Computed values

Calculations on tetragonal ZrPtGa5 [P4/mmm] with DFT-LDA yield an electronic density of states near the Fermi level (within about 0.2 eV) of 0.377 states/eV per atom. With MACE-MPA-0 (machine-learned potential), we obtain for NaGaH [R-3m] an elastic constant C44 of 20.78 GPa, an isotropic Poisson ratio (VRH) of 0.259, a longitudinal wave velocity of the polycrystalline aggregate of 4.211 km s⁻¹, a speed of sound (shear waves, polycrystal) of 2.402 km s⁻¹ and a Debye characteristic temperature from elastic data of 307.8 K. Calculations on SnPbGe2 [Pmc21] (-0.8% biaxial strain in the (001) plane) with hybrid DFT (HSE06) yield a V/N of 30 Å3/atom. With MS-PBEl, we obtain for orthorhombic TiNbAl4 [Amm2] an electronic density of states near the Fermi level (within about 0.2 eV) of 0.408 states/eV per atom.